At the DFT (r2SCAN) level, Y3SnN (space group Pm-3m) shows a polarization-dependent reflectance difference (555 nm) of 0 points. At the perturbation theory (r2SCAN) level, Ag2MgGeTe4 (space group I-4) shows a high-frequency dielectric constant ε_∞ used in the AMSET calculation of 9.9. According to r2SCAN+U, BaCr3(P2O7)2 (space group P21/c) (temperature: 600) has a four-phonon contribution to the total scattering rate of heat-carrying phonons at 600 K (BTE, r2SCAN+U) of 15.9 % and a phonon mean free path at 50% cumulative lattice thermal conductivity at 600 K (BTE, r2SCAN+U) of 1.2 nm. At the DFT (r2SCAN) level, Sc4Ti3O12 (space group P-1) shows a lattice thermal conductivity κ_a at 300 K from r2SCAN BTE calculations of 3.05 W/m·K, a lattice thermal conductivity along the b axis at 300 K (BTE, r2SCAN) of 3.72 W/m·K, a κ_L along c at 300 K (r2SCAN-BTE) of 3.32 W/m·K, a MFP below which phonons contribute 50% of κ_lat at 300 K (r²SCAN, BTE) of 14.2 nm, an average lattice thermal conductivity κ_L at 300 K without isotope scattering (Boltzmann transport equation, r2SCAN) of 3.42 W/m·K and a four-phonon contribution to the total scattering rate of heat-carrying phonons at 300 K (BTE, r2SCAN) of 13.2 %.